First-principles data

| Compound | Space group | Case | Functional | Remark | Overall reaction energy per atom removed [eV] |
|---|---|---|---|---|---|
| α-AlF₃ (112̄0) | - | reaction Al* + 3 F* + 3 C2H6(g) → Al vacancy + Al(C2H5)3(g) + 3 HF(g) at a top Al atom (originally bonded to 5 F), simulation cell with a 1.39 nm² cross-section parallel to the surface | HSE06-D3(BJ)//r2SCAN+rVV10 | r2SCAN+rVV10 missed its lab check on which materials etch | 9.78 |
| GaF₃(011̄2) surface at its five-coordinated site | - | reaction Ga* + 3 F* + 3 SiH4(g) → Ga vacancy + GaH3(g) + 3 SiH3F(g) at a top Ga atom (originally bonded to 5 F), simulation cell with a 2.01 nm² cross-section parallel to the surface | HSE06-D3(BJ)//r2SCAN+rVV10 | r2SCAN+rVV10 missed its lab check on which materials etch | 2.75 |
| crystalline ZrF₄ | C2/c | etch reaction ZrF4(s) + 2 Htfac(g) → ZrF2(tfac)2(g) + 2 HF(g) (tfac = trifluoroacetylacetonate) | HSE06-D3(BJ)//r2SCAN+rVV10 | only r2SCAN+rVV10 has a lab check's verdict | 1.92 |
| HfF4(100) | - | reaction Hf* + 4 F* + 3 Htfac(g) → Hf vacancy + HfF(tfac)3(g) + 3 HF(g) (tfac = trifluoroacetylacetonate) at a top Hf atom (originally bonded to 6 F), 1.52 nm² cell | rev-vdW-DF2//r2SCAN+rVV10 | r2SCAN+rVV10 missed its lab check on which materials etch | 2.56 |